Calculated properties

free-standing (001) slab of polar orthorhombic (Pca21) Hf0.5Zr0.5O2 with 8 cation layers, polar axis c, Hf and Zr in alternate planes, in-plane lattice relaxed, with areas as cut, bare, faces named by its polarization as cut
functional: r²SCAN+rVV10
remark: this method missed its lab check; the film left that phase as it relaxed, and what it became depends on the search
deviation of the cation interplanar spacing d_7,8 from its bulk value (planes indexed from the surface with positive polarization charge): -3.9 %

free-standing (011) slab of polar orthorhombic (Pca21) ZrO2 with 8 cation layers, polar axis c, with 2 H2O taken up on each face and 1 × (H⁺ taken off on the positive face and H⁺ added on the negative face) per 38 Å² cell
functional: r²SCAN+rVV10
remark: not checked against measurements
deviation of the cation interplanar spacing d_7,8 from its bulk value (planes indexed from the surface with positive polarization charge): -4.6 %

free-standing (111) slab of polar orthorhombic (Pca21) HfO2 with 8 cation layers, polar axis c, with 4 H2O taken up on each face and 1 × (H⁺ taken off on the positive face and H⁺ added on the negative face) per 45 Å² cell
functional: r²SCAN+rVV10
remark: not checked against measurements
deviation of the cation interplanar spacing d_7,8 from its bulk value (planes indexed from the surface with positive polarization charge): -0.3 %